DFT results

SrSiVBiO8 (P3) by r2SCAN0 => theoretical VBM–CBM gap 3.86 eV
Ga2MoNb2 (P4/mbm), (1 0 0) facet, 13.5 Å thick film by HSE06 => theoretical VBM–CBM gap 0.00 eV
CaKRbH4 (I4mm), (1 0 0) facet, 8.8 Å thick film by HSE06 => theoretical VBM–CBM gap 4.02 eV
In2PdSr2 (C2/m) by HSEsol => theoretical VBM–CBM gap 0.00 eV
In4PAs3 (Pmn2_1), (1 0 0) facet, 10.7 Å thick film by HISS => theoretical VBM–CBM gap 1.65 eV
ZnNaK2F6 (Fm-3m) by HSE06 => theoretical VBM–CBM gap 0.00 eV
CuNi6Al (P4/mmm) by HSE06 => theoretical VBM–CBM gap 0.00 eV
Cu2TeSe3 (Cc), (010) surface, 17.1 Å film by HSE12 => theoretical VBM–CBM gap 1.09 eV